DFT results

Co at the coincidence interface of Ir(111) with β-Si3N4(0001), one solute atom per 1.60 nm², matched at 25:3 surface cells, rotated by 30°, Si3N4 strained by 3.2% and 3.2% by RPBE (remark: the same calculation in r2SCAN missed its lab check; an idealized interface, with no sites tried inside the Si3N4; the fracture surfaces are metastable) => solute-induced change in the work of separation per solute atom in the Rice-Wang model, solute on the Ir side after fracture (negative = embrittling) 0.14 eV
substitutional Co at the Al site of the Σ5 (210)[001] symmetric tilt grain boundary in CsCl-type NiAl, one solute atom per 0.73 nm² by PBEsol (remark: not checked against measurements) => change in ideal work of separation per segregant atom, Rice-Wang thermodynamic model, segregant at its most favourable site on either fracture surface (negative if embrittling) 0.52 eV
Mn at the coincidence interface of Ru(0001) with O-terminated α-quartz SiO2(0001), one solute atom per 0.82 nm², matched at 13:4 surface cells, rotated by 13.9°, SiO2 strained by -0.9% and -0.9% by PBEsol (remark: the same calculation in r2SCAN missed its lab check; an idealized interface, with no sites tried inside the SiO2; the fracture surfaces are metastable; the bare oxygen-rich face may have a lower form) => solute-induced change in the work of separation per solute atom in the Rice-Wang model, solute on the Ru side after fracture (negative = embrittling) 0.81 eV
Ga at the Σ5 (210)[001] symmetric tilt grain boundary in bcc Mo, one solute atom per 0.89 nm² by PBEsol (remark: only its sign in r2SCAN was checked against measurements) => change in ideal work of separation per segregant atom, Rice-Wang thermodynamic model, segregant at its most favourable site on either fracture surface (negative if embrittling) -1.22 eV